[r2SCAN+rVV10] Ag2Ga2TeS3 [C2]: bulk elastic modulus = 60 GPa
[r²SCAN] Mo3Zn2N [P4_132]: bulk elastic modulus = 242 GPa
[r2SCAN+rVV10] Cu2BeGeSe4 [I-4]: bulk elastic modulus = 75 GPa
[r2SCAN+rVV10] BiHgO3 [R3]: bulk elastic modulus = 103 GPa
[r2SCAN+rVV10] rock-salt SnTe [Fm-3m]: bulk elastic modulus = 47 GPa; vs measured: bulk modulus 43.5 GPa (cubic, 300 K)
[r²SCAN] Sc4TiCo5 [P4/mmm]: bulk elastic modulus = 111 GPa
[r2SCAN+rVV10] Ag3BiSe3 [R3c]: bulk elastic modulus = 35 GPa
[r²SCAN] Mg2PdAg [P4/mmm]: bulk elastic modulus = 83 GPa